formula & symmetry & system & functional & remark & result \\
\hline
orthorhombic SO$_{2}$ & P2$_{1}$2$_{1}$2$_{1}$ & +1.5% shear strain between [001] and [010] & TPSSh & - & theoretical smallest direct gap 4.256 eV \\
trigonal In$_{2}$GaTeSe$_{2}$ & P3m1 & +1.6% uniaxial strain along [11-20], other dimensions held & PET-OMAD-S+D3(BJ) (machine-learned potential) & - & lowest optical phonon at the zone centre (negative if imaginary) 17.96 cm⁻¹ \\
rhombohedral ordered Mg$_{0.4}$Cd$_{0.6}$S & R3m & - & AM05 & - & volume 24.4 Å³/atom \\
Sc4Sb3S & Cmmm & - & DFT-LDA & - & formation energy -1.30 eV/atom \\
monoclinic Mg$_{2}$Ag$_{2}$PdSn & Cm & - & rev-vdW-DF2 & - & density of states within about 0.4 eV of the Fermi level 0.247 states/eV per atom \\
monoclinic SrOBr & C2/m & - & mBEEF & doubtful & hole mass (harmonic mean over directions) 7.554 m_e \\
Al4P3As & Amm2 & -4.5% biaxial strain in the (010) plane & DFT (PBEsol) & - & volume 19.9 Å³/atom \\
Li4CaN2 & I41/amd & - & DFT (PBEsol) & - & elastic constant C13 28.97 GPa; elastic constant C33 120.3 GPa; elastic constant C44 27.83 GPa; Poisson's ratio (Hill average) 0.257; longitudinal speed of sound in a polycrystal 7.815 km/s; transverse speed of sound in a polycrystal 4.468 km/s \\
wurtzite-derived Zn$_{2}$SbN$_{3}$ & - & - & DFT (r2SCAN) & - & volume 12.9 Å³/atom \\
tetragonal SrAgCuGe$_{2}$ & I$\bar{4}$m2 & - & PET-OMAD-S (machine-learned potential) & without LO-TO splitting & highest zone-center phonon frequency 219 cm-1 \\
orthorhombic La$_{4}$Cu$_{3}$Ge & Pmm2 & - & DFT (PBEsol) & - & density 7.053 g/cm³; mean distance to the nearest neighbour 2.808 Å; lattice constant a 4.148 Å; lattice constant b 4.292 Å; lattice constant c 10.83 Å; mean distance from Cu to its 9 nearest neighbours 2.979 Å \\
PbLa2SnO6 & R3 & - & DFT (PBEsol) & - & mean electron effective mass 1.59 m_e \\